[r²SCAN] ScZrGeTe [R3m, no. 160]: K0 = 83 GPa
[Boltzmann equation in r²SCAN+U] SrW2O6 [C2/m, no. 12]: off-diagonal share of the phonon thermal conductivity at 300 K in an r2SCAN+U BTE calculation = 4.65 %, average frequency-normalised phonon broadening at 300 K from r2SCAN+U Boltzmann transport calculations = 2.10 %
[r²SCAN+rVV10] Ba5Sn6O15 [P-3m1, no. 164]: K0 = 79 GPa
[HSE06] Ag2PdWS4 [P-42m, no. 111]: magnetic moment per atom = 0.00 Bohr magnetons per atom